Computed values

Q: What does WC give for BeCdSe₂ (I4̄2d)?
A: The calculated widest DOS gap near the Fermi level E_F is 1.649 eV and the calculated HOMO-LUMO energy gap ΔE_HL is 1.649 eV.

Q: What does PET-OMat-S (machine-learned potential) give for the HfCrP (101̄0) surface (P6̄2m) (d_slab = 17.0 Å)?
A: The surface formation energy is 2.17 J/m2.

Task: estimate the r2SCAN meta-GGA result for the (10-10) surface of NbIrCo (P63/mmc) (10.9 Å film).
Answer: surface formation energy 2.52 J/m2

Q: What does DFT (PBEsol) give for the Cd₃ZnS₂Te₂ (112̄0) surface (P3m1) (d_slab = 4.3 Å)?
A: The calculated smallest direct gap is 2.404 eV.

Task: estimate the HSE06+D3(BJ) result for a neutral Ge-on-S antisite (site 1 of 2) in Sn₃GeS₂Se₆ (P3m1) (36-atom cell, chemical potentials of the pure elements) (remark: doubtful: it includes the strain energy of another functional's geometry).
Answer: formation energy 3.23 eV

Q: What does r2SCAN meta-GGA give for Hf2Zr3Al (Amm2)?
A: The average bond length from Zr to its 12 closest atoms is 3.142 angstrom.

Task: estimate the PET-OMat-S+D3(BJ) (machine-learned potential) result for a Bi dopant on a Se site in Ag₂CdSnSe₄ (I4̄2m) (substitution level 1/20).
Answer: ΔE_sub 1.36 eV

Q: What does HSE06 hybrid DFT give for a F dopant on an O site in K₂Pb₂O₃ (I2₁3) (substitution level 1/12)?
A: The calculated widest DOS gap near the Fermi level E_F is 1.460 eV and the calculated HOMO-LUMO energy gap ΔE_HL is 0.000 eV.

Q: What does r2SCAN meta-GGA give for a Zr dopant on a Hf site (site 3 of 3) in Hf₅TiC₆ (P4/mmm) (substitution level 1/20)?
A: The ΔE_sub is 0.22 eV.

Task: estimate the r2SCAN meta-GGA result for a Pt dopant on a Cu site in Au₃Cu₂ (I4/mmm) (substitution level 1/10).
Answer: lattice parameter a 2.850 angstrom, length of lattice vector c 18.86 angstrom, average distance from the dopant site to its 12 nearest neighbors 2.780 angstrom and relative change in volume per atom 1.087 %

Task: estimate the DFT (PBEsol) result for Si substituting for C (site 2 of 2) in Hf4GaC3 (P63/mmc) (1 in 18).
Answer: DOS near E_F (about ±0.4 eV) 0.222 states/eV per atom

Task: estimate the SG4 result for Ti₂MoBi (P4/mmm).
Answer: DOS near E_F (about ±0.4 eV) 0.762 states/eV per atom